Computed values

ScCu4Ga (F-43m) was studied in HSE12s, where its calculated band gap equals 0.00 eV. Within HISS+SOC, Ca2Cd2ZnTe5 (R3m, #160) is found to have a calculated band gap of 1.76 eV. MgHg2S3 (Cc, #9) (+2.4% [010] uniaxial strain) was studied in B3PW91, where its calculated band gap equals 1.84 eV. Within HSE, Ti4PAsBiSb (P2/m, #10) is found to have a calculated band gap of 0.00 eV.